With HISS, we obtain for the (001) InP surface (P42/mnm) (slab thickness = 18.7 Å) a calculated energy band gap of 1.80 eV. Experimentally, bulk InP (phase not stated) has a band gap of 1.42 eV (direct, at low temperature). With DFT-HSE06, we obtain for the (10-10) KNa2 surface (P63/mmc) (slab thickness = 19.0 Å) a calculated energy band gap of 0.00 eV. Calculations on CdIn2GeN4 (I-42m) with DFT-HSE06 yield a calculated energy band gap of 1.23 eV. With SCAN+rVV10, we obtain for Ni2CuSn (Fm-3m) a calculated energy band gap of 0.00 eV. With DFT-r2SCAN, we obtain for the (100) Rh3In surface (Pmmn) (slab thickness = 4.5 Å) a calculated energy band gap of 0.00 eV. Calculations on the (001) surface of Pt2Ni (I4/mmm) (16.5 Å film) with DFT-PBEsol yield a calculated energy band gap of 0.00 eV. Calculations on La2Y4LiAg5 (I4/mmm) with BEEF-vdW yield a calculated energy band gap of 0.00 eV. Calculations on the (110) ZrAu2Ga surface (Fm-3m) (slab thickness = 11.6 Å) with DFT-HSE06 yield a calculated energy band gap of 0.00 eV. With HSE12s, we obtain for Ca5Mg4Y (P4/mmm) a calculated energy band gap of 0.00 eV. With DFT-HSE06, we obtain for the (010) Ag5Cu surface (Amm2) (slab thickness = 7.0 Å) a calculated energy band gap of 0.00 eV. Calculations on Nb5In2 (C2/m) with GAM yield a calculated energy band gap of 0.00 eV. With N12-SX, we obtain for the (001) Cs2HgF4 surface (I4/mmm) (slab thickness = 21.4 Å) a calculated energy band gap of 3.59 eV. With HSE03, we obtain for a 2D form of NbCoTe2 (P3m1) (1-layer) a calculated energy band gap of 0.78 eV. Calculations on the (110) YLuS3 surface (Cmcm) (slab thickness = 3.6 Å) with DFT-HSE06 yield a calculated energy band gap of 1.85 eV. Calculations on CaCuAs (P-62m) with DFT-HSE06 yield a calculated energy band gap of 0.32 eV. Calculations on ZrNbSn2Te4Se4 (Pm) with BEEF-vdW yield a calculated energy band gap of 0.00 eV. With BEEF-vdW, we obtain for V2MnSi6 (C222) a calculated energy band gap of 0.00 eV. Calculations on the (110) In6P2As3Sb surface (P2/m) (slab thickness = 10.3 Å) with DFT-r2SCAN (remark: doubtful: so small a gap may close between the k-points) yield a calculated energy band gap of 0.09 eV. Calculations on the (010) NaHClBr surface (Cm) (slab thickness = 6.6 Å) with DFT-HSE06 yield a calculated energy band gap of 5.41 eV. With GAM, we obtain for the (110) surface of TiTa4W5 (P4/mmm) (9.0 Å film) a calculated energy band gap of 0.00 eV. With DFT-HSE06, we obtain for the (11-20) KIrF6 surface (R-3m) (slab thickness = 7.6 Å) a calculated energy band gap of 1.95 eV. With EV93, we obtain for the (100) Mg3SSe2 surface (Immm) (slab thickness = 5.7 Å) a calculated energy band gap of 0.66 eV. With DFT-r2SCAN, we obtain for the (010) Ni3Te2Se4 surface (C2/m) (slab thickness = 3.7 Å) a calculated energy band gap of 0.00 eV. With WC, we obtain for the (110) surface of TiPd4 (I4/m) (13.1 Å film) a calculated energy band gap of 0.00 eV.